Compound	Symmetry	System	Method	Remark	γ_surf [J m-2]
Fe7Co(310) slab	Im-3m, no. 229	-	DFT-r2SCAN	-	2.6
Fe7Co4Ga	P-1	(101) surface	DFT-r2SCAN	-	2.4
Cd4Se3S(120) slab	Pmn21, no. 31	-	r²SCAN+rVV10	-	0.5
Ca2MgO3(10-12) slab	P-3m1, no. 164	-	DFT-r2SCAN	-	0.8
Ca2NF	R-3m	(10-14) surface	DFT-r2SCAN	-	0.7
Ba3Ti3O6(BO3)2(10-11) slab	P-62m, no. 189	-	DFT-r2SCAN	-	0.9
BiSc4Te3(001) slab	I4/mmm, no. 139	-	r²SCAN+rVV10	-	0.5
Zr5HgPb3(10-10) slab	P63/mcm, no. 193	-	DFT-r2SCAN	-	1.2
KNaSe3	Cmc21	(111) surface	DFT-r2SCAN	may be polar	0.3
CNS2F5(10-1) slab	P-1, no. 2	-	r²SCAN+rVV10	-	0.1
Mg2Sn(11-22) slab	P-62m, no. 189	-	DFT-r2SCAN	-	0.6
Sc3MgCo8(11-20) slab	R3m, no. 160	-	DFT-r2SCAN	-	2.1
Mn5Ge3(11-22) slab	P63/mcm, no. 193	-	DFT-r2SCAN	-	1.2
ZrMnSi2(103) slab	Immm, no. 71	-	DFT-r2SCAN	-	1.8
Bi2O2(SO3)	P1, no. 1	(100) surface	DFT-r2SCAN	-	0.5
Sc4AuCd3(001) slab	P4/mmm, no. 123	-	DFT-r2SCAN	-	1.3
MnFeGa2(221) slab	P4/mmm, no. 123	-	DFT-r2SCAN	-	1.5
Cd2ZnS3(310) slab	Cmc21, no. 36	-	DFT-r2SCAN	-	0.4
stannite Cu2HgSiTe4	I-42m	(102) surface	r²SCAN+rVV10	-	0.5
In2Te2S(11-20) slab	R3m, no. 160	-	r²SCAN+rVV10	-	0.3
Au6Ga5(201) slab	Cm, no. 8	-	DFT-r2SCAN	-	0.6
Cu2ZnCl4(100) slab	I-42m, no. 121	-	DFT-r2SCAN	-	0.1
Ti2NH(10-13) slab	P3m1, no. 156	-	DFT-r2SCAN	-	2.2
Ti2V3C4(31-2) slab	C2/m, no. 12	-	DFT-r2SCAN	-	1.8